Simulation summary

With MACE-MPA-0 (machine-learned potential), we obtain for SrHfMn$_2$Ga$_{10}$ (Pmmm, orthorhombic) a bulk modulus B$_0$ of 63 GPa.
Calculations on TiPd$_4$AlI$_2$ (Imm2, orthorhombic) (-1.2% biaxial strain in the (001) plane) with PBE+D3(BJ) yield a longest Pd–X distance (X = first-shell neighbor) of 2.918 Å and a (001) out-of-plane strain of 1.792 %.
Calculations on orthorhombic perovskite barium titanium oxide (+1.5% biaxial strain in the (001) plane) with GGA-PBE yield a theoretical direct band gap of 2.852 eV. In the lab, unstrained BaTiO3 (P4mm) shows a smallest direct gap of 3.05 eV (298 K, optical absorption).
Calculations on Cd$_5$HgS$_3$Te$_3$ (P3m1, trigonal) with PET-MAD-S 1.6 (machine-learned potential) yield a bulk modulus B$_0$ of 45 GPa.
With LDA, we obtain for ordered Sn$_{0.5}$Ge$_{0.5}$Se (R$\bar{3}$m, rhombohedral) (-0.75% uniaxial strain along [1-100]) a strain energy per atom of 0.323 meV/atom and a uniaxial stress σ (positive in tension) of -0.574 GPa.
With r²SCAN, we obtain for NbWGe2Si2 (Cm) (-2% biaxial strain in the (001) plane) an average DOS within approximately ±0.2 eV of the Fermi level of 0.265 states/eV per atom.
Calculations on Pb$_4$C$_3$Ge (P$\bar{4}$m2, tetragonal) (+2% biaxial strain in the (001) plane) with SevenNet-0 (machine-learned potential) (remark: doubtful: it relaxed to a cell whose proportions differ from the given one's by over 8%) yield an average volume per atom of 22.7 Å³/atom.
With GGA-PBE, we obtain for Mg$_6$CdFeO$_8$ (P4/mmm, tetragonal) (+0.5% biaxial strain in the (001) plane) (remark: doubtful) an average DOS within approximately ±0.4 eV of the Fermi level of 0.172 states/eV per atom and a spin polarization around the Fermi energy of -91.00 %.
Calculations on ordered Sn$_{0.25}$Ge$_{0.625}$Si$_{0.125}$ (P3m1, trigonal) (+2.25% uniaxial strain along [0001]) with LDA yield a strain energy per atom of 5.006 meV/atom and a uniaxial stress σ (positive in tension) of 2.906 GPa.
Calculations on NbSi$_6$C$_5$Ge$_2$ (R3m, rhombohedral) with GGA-PBEsol yield an average volume per atom of 13.2 Å³/atom.
With GW (G0W0 from PBE), we obtain for Ga3AlP4 (Amm2) (+1.5% biaxial strain in the (001) plane) a theoretical E$_g$ of 1.89 eV.
With revPBE, we obtain for copper indium selenide (P$\bar{4}$m2, tetragonal) (at 2 GPa) a theoretical E$_g$ of 0.00 eV. In the lab, CuInSe2 (chalcopyrite, I-42d) at ambient pressure shows a band gap of 1.0 eV (298 K).
With GGA-PBE, we obtain for LaBiAl2O6 (R32) (-0.75% biaxial strain in the (0001) plane) a harmonic mean of the directional hole effective masses of 1.950 m_e, a strain energy per atom of 1.821 meV/atom and a mean in-plane stress σ$_∥$ (positive = tensile) of -3.184 GPa.
Calculations on ordered Mg$_{0.5}$Zn$_{0.5}$O (P3m1, trigonal) with PET-OMat-S (machine-learned potential) (remark: without LO-TO splitting) yield a top zone-centre optical mode of 517 cm⁻¹.
Calculations on cristobalite-type aluminum orthophosphate (I$\bar{4}$, tetragonal) with r²SCAN yield a theoretical E$_g$ of 6.50 eV. In experiments on AlPO4 (phase not stated), the optical gap is 8.1 eV.
Calculations on a sheet of PtO2 with rVV10 yield a theoretical direct band gap of 2.216 eV.
Calculations on GeBi$_2$SeTe$_3$ (Imm2, orthorhombic) with r²SCAN yield an enthalpy of formation of -0.10 eV atom⁻¹.
With PET-OMAD-S (machine-learned potential), we obtain for Y$_2$GeSiO$_7$ (C2/m, monoclinic) (-1% uniaxial strain along [100]) an average volume per atom of 13.5 Å³/atom.
Calculations on YScN$_2$ (P4/mmm, tetragonal) with LDA yield a mass per unit volume of 5.395 g cm⁻³, an average nearest-neighbor distance of 2.314 Å, a cell length a of 3.281 Å, a lattice parameter c of 4.627 Å and a Sc-site bond length averaged over the 6 nearest neighbours of 2.318 Å.
With HSE, we obtain for TiSi2O6 (C222) (at 6 GPa) a theoretical E$_g$ of 6.23 eV.
Calculations on Sn2Ge5C (P3m1) with LDA (remark: doubtful: it includes the strain energy of another functional's geometry) yield an enthalpy of formation of 0.35 eV atom⁻¹.
Calculations on FeCo$_7$ (Cmm2, orthorhombic) (+1% uniaxial strain along [010]) with GGA-PBE yield a cell length a of 4.976 Å, a unit cell dimension b of 8.211 Å, a lattice parameter c of 4.306 Å, a mass per unit volume of 8.841 g cm⁻³, an average nearest-neighbor distance of 2.475 Å and a shortest Co–neighbor distance in the first coordination shell of 2.471 Å.
With r²SCAN+D3(BJ), we obtain for BiAlSb$_2$Te$_6$ (R3m, rhombohedral) (+0.8% biaxial strain in the (0001) plane) (remark: doubtful: the gap is so narrow that the bands may be crossed or inverted) a theoretical direct band gap of 0.612 eV.
Calculations on SrPd$_2$As$_2$ (I4/mmm, tetragonal) with GGA-PBE yield an average DOS within approximately ±0.2 eV of the Fermi level of 0.406 states/eV per atom.
With GGA-PBE, we obtain for ordered Ta$_{0.5}$Nb$_{1.5}$Se$_3$ (Pm, monoclinic) an average volume per atom of 20.6 Å³/atom.
With r²SCAN, we obtain for a 2D slab of Re$_3$Se$_5$S a theoretical E$_g$ of 0.00 eV.
With PBE+U, we obtain for Ni$_2$TiO$_5$ (C2/c, monoclinic) an enthalpy of formation of -1.81 eV atom⁻¹.
With r²SCAN, we obtain for TlS (I4/mcm) a mass per unit volume of 7.844 g cm⁻³, an average nearest-neighbor distance of 2.826 Å, a cell length a of 12.27 Å, a lattice parameter c of 5.317 Å and a S-site bond distance averaged over the first neighbor shell of 2.538 Å. Measurements on TlS (tetragonal, I4/mcm) find a density of 7.61 g/cm³.
Calculations on Cd$_3$Be$_3$SSe$_5$ (P3m1, trigonal) (-3% biaxial strain in the (0001) plane) with GGA-PBE yield an average volume per atom of 21.6 Å³/atom.
With SevenNet-0 (machine-learned potential), we obtain for Nb3VO8 (P2/m) (-3% biaxial strain in the (001) plane) a strain energy per atom of 9.736 meV/atom and a mean in-plane stress σ$_∥$ (positive = tensile) of -4.202 GPa.
Calculations on NbMoAl$_{10}$ (R$\bar{3}$, rhombohedral) (-1% uniaxial strain along [0001]) with GGA-PBEsol yield a cell length a of 4.976 Å, a lattice parameter c of 26.06 Å, a mass per unit volume of 4.090 g cm⁻³, an average nearest-neighbor distance of 2.699 Å, a shortest Al–neighbor distance in the first coordination shell of 2.691 Å and a longest Al–X distance (X = first-shell neighbor) of 2.965 Å.
Calculations on W2MoO9 (Cmmm) with AM05 (remark: doubtful: it includes the strain energy of another functional's geometry) yield an enthalpy of formation of -2.00 eV atom⁻¹.